Computed values

parallel bilayer of MoSe2 with its upper layer shifted 1/6 of the cell's long diagonal from AbA AbA stacking, at +2% biaxial strain, sites lettered from the bottom, anions in capitals, AbA BcB is at 1/3 by r²SCAN+rVV10 (remark: not checked against measurements) → energy measured from that of the AbA BcB registry 49.46 meV per unit cell, d_int (distance between the layers' facing atomic planes) 3.601 Å, Δφ (electrostatic potential in vacuum, above minus below) -8.9 mV
a bilayer of WSSe (S-W-Se from the bottom) on MoSe2 midway between AbA BcB and AbA CaC stacking, sites lettered from the bottom, anions in capitals, strained to a common lattice by RPA@PBEsol on r²SCAN+rVV10 geometries (remark: not checked against measurements; sensitive to the layer spacing, which this method didn't relax) → energy measured from that of the AbA BcB registry 17.98 meV per unit cell